First-principles data

- a bilayer of PtSSe (S-Pt-Se from the bottom) on HfS2 in AbC AbC stacking, sites lettered from the bottom, anions in capitals, strained to a common lattice: HSE06-D3(BJ) on r2SCAN+rVV10 geometries (remark: not checked against measurements) electrostatic potential difference (vacuum above minus vacuum below) 642.6 mV
- a bilayer of GaSe-type Ga2SSe (Se-Ga-Ga-S from the bottom) on PtSe2 in AbC AbbA stacking, sites lettered from the bottom, anions in capitals, strained to a common lattice: optB86b-vdW (remark: not checked against measurements) electrostatic potential difference (vacuum above minus vacuum below) -50.3 mV, interlayer shear mode frequency in the rigid-layer approximation 15.7 cm-1, rigid-layer compressional mode frequency 23.8 cm-1
- monolayer ZrSSe on monolayer PtSe₂, S-Zr-Se from the bottom, in AbC CbA stacking, site order bottom to top, uppercase = anion, coherently strained layers: optB86b-vdW (remark: not checked against measurements) electrostatic potential difference (vacuum above minus vacuum below) -252.8 mV
- HfSe₂ under ZrSSe (S-Zr-Se from the bottom), AbC BaC-stacked bilayer, site order bottom to top, uppercase = anion, coherently strained layers: optB86b-vdW (remark: not checked against measurements) electrostatic potential difference (vacuum above minus vacuum below) -100.1 mV, interlayer shear mode frequency in the rigid-layer approximation 13.3 cm-1, rigid-layer compressional mode frequency 31.4 cm-1
- ZrS₂ under PtSSe (S-Pt-Se from the bottom), AbC CaB-stacked bilayer, site order bottom to top, uppercase = anion, coherently strained layers: HSE06-D3(BJ) on r2SCAN+rVV10 geometries (remark: not checked against measurements) electrostatic potential difference (vacuum above minus vacuum below) 839.9 mV
- bilayer of GaSe-type In2SeTe (Se-In-In-Te from the bottom) in AbbA AccA stacking, stacking written from the bottom layer up, anion sites capitalized: rev-vdW-DF2 (remark: not checked against measurements) electrostatic potential difference (vacuum above minus vacuum below) 600.4 mV
- a bilayer of HfSSe (Se-Hf-S from the bottom) on HfS2 in AbC AcB stacking, sites lettered from the bottom, anions in capitals, strained to a common lattice: rev-vdW-DF2 (remark: not checked against measurements) electrostatic potential difference (vacuum above minus vacuum below) 59.7 mV, interlayer shear mode frequency in the rigid-layer approximation 13.3 cm-1, rigid-layer compressional mode frequency 30.5 cm-1
- bilayer of GaSe-type GaInS2 (S-In-Ga-S from the bottom) on PtSe2 in AbC AccA stacking, site order bottom to top, uppercase = anion, coherently strained layers: optB86b-vdW (remark: not checked against measurements) electrostatic potential difference (vacuum above minus vacuum below) 416.9 mV, interlayer shear mode frequency in the rigid-layer approximation 15.9 cm-1, rigid-layer compressional mode frequency 25.9 cm-1
- parallel bilayer of CdI2-type ZnBr2 on GaSe in AbbA CaB stacking, site order bottom to top, uppercase = anion, coherently strained layers: rev-vdW-DF2 (remark: not checked against measurements) electrostatic potential difference (vacuum above minus vacuum below) 95.3 mV, interlayer shear mode frequency in the rigid-layer approximation 13.1 cm-1, rigid-layer compressional mode frequency 26.2 cm-1
- bilayer of PtSSe (Se-Pt-S from the bottom) on H-MoTe2 midway between AbA BcA and AbA CaB stacking, site order bottom to top, uppercase = anion, coherently strained layers: rev-vdW-DF2 (remark: not checked against measurements) electrostatic potential difference (vacuum above minus vacuum below) -863.2 mV
- bilayer of GaSe-type Ga2SeTe (Se-Ga-Ga-Te from the bottom) in AbbA CbbC stacking, stacking written from the bottom layer up, anion sites capitalized: optB86b-vdW (remark: not checked against measurements) electrostatic potential difference (vacuum above minus vacuum below) 637.8 mV, interlayer shear mode frequency in the rigid-layer approximation 13.9 cm-1, rigid-layer compressional mode frequency 22.2 cm-1
- ZrSSe/SnSe₂ van der Waals bilayer midway between AbC AcB and AbC BaC stacking, upper ZrSSe layer with Se facing SnSe₂, S facing vacuum and Zr in between, site order bottom to top, uppercase = anion, coherently strained layers: optB86b-vdW (remark: not checked against measurements) electrostatic potential difference (vacuum above minus vacuum below) 11.9 mV
- antiparallel bilayer of MgCl2 on GaS midway between AbbA BaC and AbbA CbA stacking, site order bottom to top, uppercase = anion, coherently strained layers: HSE06-D3(BJ) on r2SCAN+rVV10 geometries (remark: not checked against measurements) electrostatic potential difference (vacuum above minus vacuum below) 72.5 mV
- PtSSe/PtS₂ van der Waals bilayer midway between AbC AcB and AbC BaC stacking, upper PtSSe layer with S facing PtS₂, Se facing vacuum and Pt in between, site order bottom to top, uppercase = anion, coherently strained layers: rev-vdW-DF2 (remark: not checked against measurements) electrostatic potential difference (vacuum above minus vacuum below) 690.0 mV
- bilayer of GaSe-type Ga2SSe (Se-Ga-Ga-S from the bottom) on SnS2 in AbC CaaC stacking, site order bottom to top, uppercase = anion, coherently strained layers: HSE06-D3(BJ) on r2SCAN+rVV10 geometries (remark: not checked against measurements) electrostatic potential difference (vacuum above minus vacuum below) -220.8 mV
- monolayer SnSSe on monolayer HfSe₂, S-Sn-Se from the bottom, in AbC CbA stacking, site order bottom to top, uppercase = anion, coherently strained layers: HSE06-D3(BJ) on r2SCAN+rVV10 geometries (remark: not checked against measurements) electrostatic potential difference (vacuum above minus vacuum below) 369.0 mV